First-principles data

crystal; space group; case; experiment; functional; result
CsCl-type ScPd; -; -; a = 3.283 Å (CsCl type); vdW-DF2; lattice constant a 3.382 Å
paraelectric SbSI; Pnma; on the r2SCAN+rVV10 structure; optical gap = 1.95 eV (paraelectric, 300 K, optical absorption edge); r²SCAN0; calculated band gap 3.06 eV